BeSiSb2 (space group I-42d) by r2SCAN+rVV10 and r2SCAN (remark: signs depend on the cell's orientation) => e14 -0.09 C/m², e36 -0.08 C/m²